Computed values

We ran non-spin-polarized r2SCAN+rVV10//rev-vdW-DF2 on the reaction PhEt* → cyclo[C(CHCH3)CHCHCHCHCH]* + H* on Ru(0001) (PhEt: ethylbenzene) (remark: the same calculation in rev-vdW-DF2 missed its lab check; these minima needn't be the lowest) and found that its forward barrier from the local minimum just before the transition state is 0.081 eV and its reverse barrier from the local minimum just after the transition state is 0.623 eV. We ran non-spin-polarized r2SCAN+rVV10//rev-vdW-DF2 in VASP on the reaction cyclo[CH2CH2CH2CH2CH2CH]* → cyclo[CH2CH2CH2CH2CHCH]* + H* on Mo(321) (remark: the same calculation in rev-vdW-DF2 missed its lab check; these minima needn't be the lowest) and found that its forward barrier from the local minimum just before the transition state is 0.123 eV and its reverse barrier from the local minimum just after the transition state is 0.237 eV. We ran non-spin-polarized r2SCAN+rVV10//rev-vdW-DF2 on the reaction ring-C6* → chain-C6* on Al3Ti(110) (chain-C6: a chain of bare carbon atoms, ring-C6: a ring of bare carbon atoms) (remark: the same calculation in rev-vdW-DF2 missed its lab check; these minima needn't be the lowest) and found that its forward barrier from the local minimum just before the transition state is 0.802 eV and its reverse barrier from the local minimum just after the transition state is 0.227 eV. We ran non-spin-polarized r2SCAN+rVV10//rev-vdW-DF2 on the reaction CH2OH* → CH2* + OH* on Rh(111) (remark: the same calculation in rev-vdW-DF2 missed its lab check; these minima needn't be the lowest) and found that its forward barrier from the local minimum just before the transition state is 0.932 eV and its reverse barrier from the local minimum just after the transition state is 1.263 eV.